Computed values

CdMnSeTe (Cm)
functional: LDA
largest atomic spin magnetic moment: 4.741 μ_B

NbW (Cmmm)
functional: PBE
softest optical mode frequency at q = 0 (negative if unstable): 163.2 1/cm

KGaF4 (I-4m2)
functional: PBEsol
formation energy from the elements: -2.61 eV/atom

NaVO2S (P4/mmm)
functional: PBEsol
remark: doubtful
density of states within about 0.2 eV of the Fermi energy: 0.109 states/eV per atom

Li2TaO2 (P-3m1), +4.5% shear strain between [010] and [100]
functional: vdW-DF-cx
strain energy Es: 2.532 meV atom⁻¹
shearing stress: 2.522 GPa

CdSc2SnO6 (P-6m2)
functional: r²SCAN
density: 5.206 g cm⁻³
average nearest-neighbor distance ⟨dNN⟩: 2.049 Å
a-axis lattice constant: 3.539 Å
lattice constant c: 12.26 Å
Sc-site bond length averaged over the 6 nearest neighbours: 2.247 Å

NbN (I4_1md)
functional: r²SCAN
density: 8.168 g cm⁻³
average nearest-neighbor distance ⟨dNN⟩: 2.219 Å
a-axis lattice constant: 2.905 Å
lattice constant c: 10.31 Å
N-site bond length averaged over the 6 nearest neighbours: 2.234 Å
measured: NbN (hexagonal): density = 8.43 g/cm³

Ti4V3N7 (C2/m), +2% uniaxial strain along [100]
functional: r²SCAN
volume: 9.3 A^3/atom